Calculated properties

With r2SCAN with HSE06 band edges, we obtain for a C atom occupying an O lattice site (CO) in ζ-niobium pentoxide (on the 8f site with 2 Nb neighbours at a mean 1.94 Å, in the growth that favours it most, with chemical potentials relative to the elements of 0 eV for C and -3.19 eV for O) (remark: a lower state may be missing; not checked against measurements) a defect formation energy at the valence band maximum (q = -2) of 10.84 eV.
With r2SCAN with HSE06 band edges, we obtain for a La atom occupying a Si lattice site (LaSi) in α-silicon nitride (on the 6c site with 4 N neighbours at a mean 1.74 Å, in the growth that favours it most, with chemical potentials relative to the elements of -3.27 eV for La and -1.6 eV for Si) (remark: not converged with the cell's size; not checked against measurements) a defect formation energy at the valence band maximum (q = +2) of 4.40 eV, a defect formation energy at the valence band maximum (q = -1) of 7.59 eV and a midgap formation energy of 4.53 eV.
Calculations on the Ta interstitial (Ta$_{\mathrm{i}}$) in ordered Hf$_{0.5}$Zr$_{0.5}$O$_{2}$ (Cmmm) (in the growth that favours it most, with chemical potentials relative to the elements of 0 eV for Ta) with r2SCAN with HSE06 band edges (remark: a lower state may be missing; not checked against measurements) yield a defect formation energy at the valence band maximum (q = -3) of 18.80 eV.
Calculations on the Pd interstitial (Pd$_{\mathrm{i}}$) in indium phosphide (in the growth that favours it most, with chemical potentials relative to the elements of -0.83 eV for Pd) with r2SCAN+rVV10 with HSE06 band edges (remark: a lower state may be missing; the defect may not keep this charge in a larger cell; not checked against measurements) yield a defect formation energy at the valence band maximum (q = +3) of 2.18 eV.
Calculations on a H atom occupying a Ge lattice site (HGe) in ordered Ge$_{0.25}$Si$_{0.75}$ (P$\bar{4}$m2) (an ordered alloy, in the growth that favours it most, with chemical potentials relative to the elements of -0.71 eV for H and 0 eV for Ge) with r2SCAN with HSE06 band edges (remark: the defect may not keep this charge in a larger cell; not checked against measurements) yield a defect formation energy at the valence band maximum (q = +1) of 4.31 eV and a defect formation energy at the valence band maximum (q = -2) of 6.06 eV.
With r2SCAN+rVV10 with HSE06 band edges, we obtain for the Ru interstitial (Ru$_{\mathrm{i}}$) in ordered In$_{0.75}$Al$_{0.25}$As (P$\bar{4}$3m) (an ordered alloy, in the growth that favours it most, with chemical potentials relative to the elements of -0.63 eV for Ru) (remark: a lower state may be missing; not checked against measurements) a defect formation energy at the valence band maximum (q = +3) of 3.24 eV, a defect formation energy at the valence band maximum (q = +2) of 2.50 eV, a defect formation energy at the valence band maximum (q = +1) of 2.88 eV, a defect formation energy at the valence band maximum (q = 0) of 3.56 eV, a defect formation energy at the valence band maximum (q = -1) of 5.18 eV and a midgap formation energy of 3.40 eV.
Calculations on a N atom occupying an O lattice site (NO) in β-gallium oxide (C2/m) (on the 4i site with 3 Ga neighbours at a mean 1.87 Å, in the growth that favours it most, with chemical potentials relative to the elements of -1.03 eV for N and -3.3 eV for O) with r2SCAN with HSE06 band edges (remark: not checked against measurements) yield a defect formation energy at the valence band maximum (q = +1) of 0.69 eV, a defect formation energy at the valence band maximum (q = 0) of 2.08 eV, a defect formation energy at the valence band maximum (q = -1) of 5.12 eV and a midgap formation energy of 2.08 eV.
With r2SCAN with HSE06 band edges, we obtain for the Cl interstitial (Cl$_{\mathrm{i}}$) in alpha-aluminum fluoride (R$\bar{3}$c) (in the growth that favours it most, with chemical potentials relative to the elements of -1.2 eV for Cl) (remark: a lower state may be missing; an unsure finite-size correction; the guest may have taken a host atom's site; not checked against measurements) a defect formation energy at the valence band maximum (q = +3) of 0.28 eV.
Calculations on the Ag interstitial (Ag$_{\mathrm{i}}$) in zinc-blende Ge$_{0.5}$Si$_{0.5}$ (in the growth that favours it most, with chemical potentials relative to the elements of 0 eV for Ag) with r2SCAN with HSE06 band edges + a hydrogenic model with r2SCAN's band mass (remark: a lower state may be missing; not checked against measurements) yield a defect formation energy at the valence band maximum (q = 0) of 3.02 eV.
Calculations on an Er atom occupying a W lattice site (ErW) in 2H-tungsten diselenide (with chemical potentials relative to the elements of 0 eV for Er and 0 eV for W) with r2SCAN+rVV10 with HSE06 band edges (remark: the guest's 4f shell is frozen; not checked against measurements) yield a defect formation energy at the valence band maximum (q = +1) of -0.28 eV, a defect formation energy at the valence band maximum (q = 0) of -0.36 eV, a defect formation energy at the valence band maximum (q = -1) of 0.07 eV, a defect formation energy at the valence band maximum (q = -2) of 0.90 eV, a defect formation energy at the valence band maximum (q = -3) of 2.27 eV and a midgap formation energy of -0.68 eV.
With hybrid DFT (HSE06), we obtain for Ru on W's site in WO3 (P21/c) (with the pure elements as reservoirs) (remark: a hybrid suits this metal reservoir poorly; not checked against measurements) a defect formation energy at the valence band maximum (q = -2) of 10.20 eV.
Calculations on a Bi atom occupying a Hf lattice site (BiHf) in ferroelectric orthorhombic hafnium oxide (in the growth that favours it most, with chemical potentials relative to the elements of -1.56 eV for Bi and -9.15 eV for Hf) with r2SCAN with HSE06 band edges (remark: not checked against measurements) yield a defect formation energy at the valence band maximum (q = +1) of -0.39 eV, a defect formation energy at the valence band maximum (q = 0) of 1.55 eV, a defect formation energy at the valence band maximum (q = -1) of 3.46 eV and a midgap formation energy of 0.41 eV.
With r2SCAN with HSE06 band edges + a hydrogenic model with r2SCAN's band mass, we obtain for a La atom occupying a Sr lattice site (LaSr) in cubic strontium titanate (Pm$\bar{3}$m) (in the growth that favours it most, with chemical potentials relative to the elements of -3.52 eV for La and -2.71 eV for Sr) (remark: not checked against measurements) a defect formation energy at the valence band maximum (q = 0) of -0.06 eV.
Calculations on Pt on Si's site in alpha-quartz SiO2 (P3221) (in the growth that favours it most, with chemical potentials relative to the elements of 0 eV for Pt and -6.86 eV for Si) with r2SCAN with HSE06 band edges (remark: not converged with the cell's size; an unsure finite-size correction; not checked against measurements) yield a defect formation energy at the valence band maximum (q = +2) of 2.58 eV, a defect formation energy at the valence band maximum (q = -3) of 20.96 eV and a defect formation energy at the valence band maximum (q = -4) of 27.96 eV.
With r2SCAN with HSE06 band edges + a hydrogenic model with r2SCAN's band mass, we obtain for Si on Zn's site in ZnInGaO4 (R3m) (in the growth that favours it most, with chemical potentials relative to the elements of -3.15 eV for Si and -0.21 eV for Zn) (remark: not checked against measurements) a defect formation energy at the valence band maximum (q = +1) of -2.29 eV and a defect formation energy at the valence band maximum (q = 0) of 0.70 eV.
With r2SCAN with HSE06 band edges, we obtain for an Ir atom occupying an In lattice site (IrIn) in bixbyite indium oxide (Ia$\bar{3}$) (on the 8a site with 6 O neighbours at a mean 2.18 Å, in the growth that favours it most, with chemical potentials relative to the elements of 0 eV for Ir and -2.49 eV for In) (remark: a lower state may be missing; not checked against measurements) a defect formation energy at the valence band maximum (q = +3) of -3.73 eV, a defect formation energy at the valence band maximum (q = +2) of -3.09 eV, a defect formation energy at the valence band maximum (q = +1) of -1.75 eV, a defect formation energy at the valence band maximum (q = 0) of 0.47 eV and a midgap formation energy of -0.48 eV.
Calculations on a Ta atom occupying a Ba lattice site (TaBa) in tetragonal perovskite barium titanate (in the growth that favours it most, with chemical potentials relative to the elements of -0.71 eV for Ta and -2.29 eV for Ba) with r2SCAN with HSE06 band edges + a polaron self-interaction correction (remark: the perfect host is probably unstable at 0 K; not checked against measurements) yield a defect formation energy at the valence band maximum (q = +2) of -3.38 eV.
With r2SCAN with HSE06 band edges, we obtain for Zn on a lattice site (ZnC) in diamond (carbon) (in the growth that favours it most, with chemical potentials relative to the elements of 0 eV for Zn and 0.12 eV for C) (remark: not converged with the cell's size; an unsure finite-size correction; not checked against measurements) a defect formation energy at the valence band maximum (q = -2) of 15.30 eV.
With r2SCAN with HSE06 band edges, we obtain for interstitial H in B4C (Cm) (in the growth that favours it most, with chemical potentials relative to the elements of -0.71 eV for H) (remark: a lower state may be missing; not checked against measurements) a defect formation energy at the valence band maximum (q = +1) of 0.53 eV, a defect formation energy at the valence band maximum (q = 0) of 3.51 eV, a defect formation energy at the valence band maximum (q = -1) of 5.21 eV and a midgap formation energy of 2.42 eV.
Calculations on the Ru interstitial (Ru$_{\mathrm{i}}$) in hexagonal boron nitride (with the pure elements as reservoirs) with hybrid DFT (HSE06) (remark: a lower state may be missing; a hybrid suits this metal reservoir poorly; not checked against measurements) yield a defect formation energy at the valence band maximum (q = -2) of 14.30 eV.
Calculations on a Nb atom occupying a La lattice site (NbLa) in A-type lanthanum oxide (in the growth that favours it most, with chemical potentials relative to the elements of 0 eV for Nb and -2.14 eV for La) with r2SCAN with HSE06 band edges (remark: not checked against measurements) yield a defect formation energy at the valence band maximum (q = +2) of -5.62 eV, a defect formation energy at the valence band maximum (q = +1) of -1.85 eV, a defect formation energy at the valence band maximum (q = 0) of 2.43 eV, a defect formation energy at the valence band maximum (q = -1) of 6.74 eV, a defect formation energy at the valence band maximum (q = -2) of 11.58 eV and a midgap formation energy of -0.34 eV.
With r2SCAN with HSE06 band edges, we obtain for the As interstitial (As$_{\mathrm{i}}$) in magnesium aluminate spinel (in the growth that favours it most, with chemical potentials relative to the elements of 0 eV for As) (remark: a lower state may be missing; not checked against measurements) a defect formation energy at the valence band maximum (q = +2) of 1.35 eV, a defect formation energy at the valence band maximum (q = +1) of 5.30 eV, a defect formation energy at the valence band maximum (q = 0) of 9.34 eV, a defect formation energy at the valence band maximum (q = -1) of 14.52 eV, a defect formation energy at the valence band maximum (q = -2) of 20.54 eV and a midgap formation energy of 8.54 eV.
Calculations on the K interstitial (K$_{\mathrm{i}}$) in zinc oxide (in the growth that favours it most, with chemical potentials relative to the elements of -0.62 eV for K) with r2SCAN with HSE06 band edges + a hydrogenic model with r2SCAN's band mass (remark: a lower state may be missing; not checked against measurements) yield a defect formation energy at the valence band maximum (q = 0) of 3.69 eV.
Calculations on Sr on Mo's site in 2H-MoS2 (P63/mmc) (in the growth that favours it most, with chemical potentials relative to the elements of -4.94 eV for Sr and -2.97 eV for Mo) with r2SCAN+rVV10 with HSE06 band edges (remark: not converged with the cell's size; not checked against measurements) yield a defect formation energy at the valence band maximum (q = 0) of 6.88 eV.
Calculations on a Si atom occupying an O lattice site (SiO) in monoclinic zirconia (P2$_{1}$/c) (on the 4e site with 3 Zr + 1 O neighbours at a mean 2.21 Å, with the pure elements as reservoirs) with hybrid DFT (HSE06) (remark: not checked against measurements) yield a defect formation energy at the valence band maximum (q = +4) of -5.87 eV, a defect formation energy at the valence band maximum (q = +2) of 0.99 eV, a defect formation energy at the valence band maximum (q = 0) of 9.69 eV, a defect formation energy at the valence band maximum (q = -2) of 18.95 eV, a defect formation energy at the valence band maximum (q = -3) of 24.11 eV and a defect formation energy at the valence band maximum (q = -4) of 29.29 eV.
With r2SCAN with HSE06 band edges, we obtain for the Co interstitial (Co$_{\mathrm{i}}$) in 4H-silicon carbide (in the growth that favours it most, with chemical potentials relative to the elements of -0.4 eV for Co) (remark: a lower state may be missing; not checked against measurements) a defect formation energy at the valence band maximum (q = +2) of 3.11 eV, a defect formation energy at the valence band maximum (q = +1) of 3.44 eV, a defect formation energy at the valence band maximum (q = 0) of 5.12 eV, a defect formation energy at the valence band maximum (q = -1) of 6.95 eV and a midgap formation energy of 5.01 eV.
With hybrid DFT (HSE06), we obtain for interstitial W in cubic Y2O3 (Ia-3) (with the pure elements as reservoirs) (remark: a lower state may be missing; a hybrid suits this metal reservoir poorly; not checked against measurements) a defect formation energy at the valence band maximum (q = +1) of 2.49 eV and a defect formation energy at the valence band maximum (q = 0) of 6.82 eV.
With r2SCAN+rVV10 with HSE06 band edges, we obtain for the C interstitial (C$_{\mathrm{i}}$) in 2H-molybdenum diselenide (in the growth that favours it most, with chemical potentials relative to the elements of 0 eV for C) (remark: a lower state may be missing; not checked against measurements) a defect formation energy at the valence band maximum (q = +2) of 3.94 eV, a defect formation energy at the valence band maximum (q = +1) of 3.79 eV, a defect formation energy at the valence band maximum (q = 0) of 3.58 eV, a defect formation energy at the valence band maximum (q = -1) of 4.35 eV and a midgap formation energy of 3.58 eV.
Calculations on a Sb atom occupying a S lattice site (SbS) in zinc-blende ZnS (F$\bar{4}$3m) (in the growth that favours it most, with chemical potentials relative to the elements of -0.15 eV for Sb and -1.97 eV for S) with r2SCAN with HSE06 band edges + a polaron self-interaction correction (remark: not checked against measurements) yield a defect formation energy at the valence band maximum (q = 0) of 1.72 eV.
With r2SCAN with HSE06 band edges, we obtain for the Cu interstitial (Cu$_{\mathrm{i}}$) in zinc-blende cadmium sulfide (in the growth that favours it most, with chemical potentials relative to the elements of 0 eV for Cu) (remark: a lower state may be missing; the defect may not keep this charge in a larger cell; not checked against measurements) a defect formation energy at the valence band maximum (q = +2) of -0.13 eV.
Calculations on a Sb atom occupying an As lattice site (SbAs) in aluminum arsenide (in the growth that favours it most, with chemical potentials relative to the elements of 0 eV for Sb and -0.71 eV for As) with r2SCAN with HSE06 band edges (remark: not checked against measurements) yield a defect formation energy at the valence band maximum (q = 0) of 0.28 eV and a midgap formation energy of 0.28 eV.
With r2SCAN with HSE06 band edges, we obtain for the Al interstitial (Al$_{\mathrm{i}}$) in silicon (in the growth that favours it most, with chemical potentials relative to the elements of 0 eV for Al) (remark: a lower state may be missing; not checked against measurements) a defect formation energy at the valence band maximum (q = +2) of 1.98 eV, a defect formation energy at the valence band maximum (q = +1) of 2.22 eV and a midgap formation energy of 2.79 eV.